Simulation summary

formula, space group, functional, "energy of the lowest competing structure found in a search relative to this crystal (both relaxed with a machine-learning potential, not DFT) [meV atom⁻¹]"
Co2FeHf3N, #227, a learned potential, 138
V2AsO6, #7, a learned potential, -14
AgLi2F6, #136, a learned potential, -31
Mn4CsNCl6, #216, a learned potential, -27